Formula	Case	Method	Remark	Bader charge of the reacting Al atom at the transition state [e]	Bader charge of the reacting N atom at the transition state [e]	Bader charge of the reacting Cl atom at the transition state [e]	Bader charge of the reacting H atom at the transition state [e]
bare AlN(10-10)	etch step *AlCl2 + HCl(g) → *AlCl2-Cl + H (on 1 N), where Cl is shared with Al (HCl splitting its H-Cl bond; once the site has reacted with 2 HCl), 0.93 nm² cell	r²SCAN+rVV10	the molecule first splits at other atoms; the reference surface relaxed to a lower form; the saddle covers only a later part of the step; the site starts with other ligands than the equation's; charges from the smooth valence density	2.40	-2.04	-0.83	0.42